Compound & Symmetry & System & Functional & Remark & Formation energy E_f [eV] \\
\hline
PtSnSe4 & P-3m1 & neutral Pt vacancy, 48-atom cell, from the pure elements & r2SCAN+D3(BJ) & - & 3.4 \\
Ag8MgSr3 & Cm & neutral Sr interstitial, 36-atom cell, from the pure elements & r²SCAN & doubtful: a label or description may not fit the structure that was computed & 1.1 \\
ordered Pb2SnSe1.5Te1.5 & P1 & neutral Pb vacancy (site 4 of 4), 24-atom cell, from the pure elements & PET-OMAD-S (machine-learned potential) & - & 1.2 \\
MgHg5SeTe5 & P1 & neutral Hg vacancy (site 3 of 5), 36-atom cell, from the pure elements & HSE06 & doubtful: it includes the strain energy of another functional's geometry & 2.4 \\
Hg3Cd4Te7 & Imm2 & neutral Cd vacancy (site 3 of 4), 28-atom cell, from the pure elements & vdW-DF3-opt1 & doubtful: it includes the strain energy of another functional's geometry & 2.2 \\
Sn3Si5C3Ge5 & Pm & neutral Si vacancy (site 2 of 5), 32-atom cell, from the pure elements & HSE06 & doubtful: it includes the strain energy of another functional's geometry & 2.8 \\
Sn3ZnPt4Ca2 & P-4m2 & neutral Ca vacancy, 30-atom cell, from the pure elements & PET-OMat-S (machine-learned potential) & doubtful: it relaxed to a cell whose proportions differ from the given one's by over 8% & 2.8 \\
Cu2ScSi & Cmcm & neutral antisite Si on the Cu sublattice, 32-atom cell, from the pure elements & r2SCAN+rVV10 & - & -0.2 \\
Mo2FeCsO8 & P-3 & neutral antisite Fe on the Mo sublattice, 36-atom cell, from the pure elements & r2SCAN+rVV10 & not the ground state; doubtful: it includes the strain energy of another functional's geometry & 5.5 \\
Al4Co2Ru3Nb & P4mm & neutral Ru vacancy (next to 8 Al, 2 Co and 4 Ru), 40-atom cell, from the pure elements & r²SCAN & - & 1.8 \\
ordered Ga0.125Al0.875N & Amm2 & neutral antisite Ga on the Al sublattice (site 5 of 5), 64-atom cell, from the pure elements & LDA & doubtful: it includes the strain energy of another functional's geometry & 2.3 \\
ordered Hf0.5Ti0.5IrCoZn & P-4m2 & neutral Ir vacancy, 32-atom cell, from the pure elements & N12 & doubtful: it includes the strain energy of another functional's geometry & 2.4 \\
Mo2IrRh & Pmm2 & neutral Rh-on-Mo antisite (site 1 of 2), 32-atom cell, from the pure elements & r²SCAN & - & -0.2 \\
Ga3In4PAs6 & P1 & neutral As interstitial, 28-atom cell, from the pure elements & HSE06 & doubtful: it includes the strain energy of another functional's geometry & 3.0 \\
Al2Mg2Se3Te2 & P-3m1 & neutral antisite Mg on the Al sublattice, 63-atom cell, from the pure elements & optB88-vdW & doubtful: it includes the strain energy of another functional's geometry & 0.4 \\
ZrLi2Rb2Te4 & C2 & neutral Li vacancy (site 2 of 2), 36-atom cell, from the pure elements & r²SCAN & - & 2.8 \\
Nb3C2 & R-3c & neutral H interstitial, 40-atom cell, C-rich & r2SCAN+SOC & doubtful: it includes the strain energy of another functional's geometry & -0.2 \\
Zn5PtY2 & P2_1/m & neutral Zn vacancy (7-fold site), 32-atom cell, from the pure elements & r²SCAN & - & 1.6 \\
BaPd2GeAs & I4/mmm & neutral Pd vacancy (5-fold site), 30-atom cell, from the pure elements & r2SCAN-L & doubtful: it includes the strain energy of another functional's geometry & 1.3 \\
Hf3Rh3Ni2B & P-62m & neutral Hf-on-Rh antisite, 27-atom cell, from the pure elements & PBEsol & - & 2.0 \\
Bi2Ag9Y & C2/m & neutral Ag vacancy (site 1 of 3), 36-atom cell, from the pure elements & HSE06 & doubtful: it includes the strain energy of another functional's geometry & 0.2 \\
BaPbF6 (barium hexafluoroplumbate) & R-3m & neutral F vacancy, 24-atom cell, from the pure elements & r2SCAN+rVV10 & - & 3.3 \\
AgNa2PO4 & I-42m & neutral antisite Na on the Ag sublattice, 32-atom cell, from the pure elements & vdW-DF-cx & doubtful: it includes the strain energy of another functional's geometry & -3.1 \\
ordered W0.75Mo0.25S0.25Se1.75 & Pm & neutral Se vacancy (site 3 of 7), 24-atom cell, from the pure elements & vdW-DF-cx & doubtful: it includes the strain energy of another functional's geometry & 3.3 \\
ordered K0.5Na0.5AuSe & Amm2 & neutral Na interstitial, 24-atom cell, from the pure elements & mBEEF & doubtful: it includes the strain energy of another functional's geometry & 0.8 \\
AgIn3As2S2 & P-4m2 & neutral In vacancy (next to 2 As and 2 S), 32-atom cell, from the pure elements & MS-B86bl & doubtful: it includes the strain energy of another functional's geometry & 3.2 \\
GaZnFe4C2 & P-6m2 & neutral antisite Fe on the Zn sublattice, 32-atom cell, from the pure elements & PBEsol & - & 0.7 \\
Cd5S2Se3 & C2 & neutral S-on-Se antisite (site 2 of 2), 40-atom cell, from the pure elements & r2SCAN+D3(BJ)-ATM & - & -0.2 \\
Ba2Ti5O9 & P4/mmm & neutral Ti vacancy (6-fold site), 32-atom cell, from the pure elements & MS-PBEl & doubtful: it includes the strain energy of another functional's geometry & 7.7 \\
AlIn2P3 & C222 & neutral P vacancy (next to 1 Al and 3 In), 24-atom cell, from the pure elements & SevenNet-l3i5 (machine-learned potential) & - & 2.5 \\
ordered Sn0.25Si0.25Ge0.5 & Pm & neutral Sn vacancy (next to 3 Ge and 1 Sn), 32-atom cell, from the pure elements & optB88-vdW & doubtful: it includes the strain energy of another functional's geometry & 1.3 \\
PdIr3La2Si4 & P-4m2 & neutral La vacancy, 30-atom cell, from the pure elements & r2SCAN-L & doubtful: it includes the strain energy of another functional's geometry & 4.3 \\